formula, space group, case, theory, bulk modulus K [GPa]
Ta2FeZn, P4/mmm, -, r2SCAN, 194
Hf4MnPd3, P4/mmm, -, PBEsol, 169
ScPt6Zn, P4/mmm, -, HSEsol, 248
Zr3CrIn2C2, P3m1, -, SevenNet-l3i5 (machine-learned potential), 116
RbMg4Sb3, P4/mmm, -, AM05, 21
AgCuPdSn, Pmmm, -, PET-OMat-S (machine-learned potential), 109
HfZr4Ag, P4/mmm, -, PBEsol, 105
Ge2SnSiO8, Pmmm, -, r2SCAN, 253
MgInSnBi, P4mm, -, SevenNet-l3i5 (machine-learned potential), 43
Fe2Co2Pt4Ni5, Cm, -, PET-OMat-S (machine-learned potential), 175
HfSi6C3Ge4, Cm, -, SevenNet-0 (machine-learned potential), 112
YbAu3B2, P6/mmm, -, PBEsol, 153
LiCaFeO3, C2, -, PET-OMat-S (machine-learned potential), 101
Mg2NaAlTe4, I-42m, -, PBEsol, 31
Sb2AlP2As, I4/mmm, -, PBEsol, 86
RuCu11, C2/m, -, PBEsol, 179
Ni4Rh, I4/m, -, SevenNet-l3i5 (machine-learned potential), 236
CrRu2ZnN, P4/mmm, -, GAM, 176
CsCoS2, R3m, on the lattice of CsIrS2, r2SCAN, 46
PtSi2, Pnnm, on the lattice of PtGe2, r2SCAN, 92
CdAlSbS, R3m, -, PET-OMat-S (machine-learned potential), 47
Pt4Pd4Ga, I4/mmm, -, MACE-MPA-0 (machine-learned potential), 199
Pt3Ir2PdNi6, Pmm2, -, PET-OMat-S (machine-learned potential), 217
LiPd2Sb, Fm-3m, -, r2SCAN, 116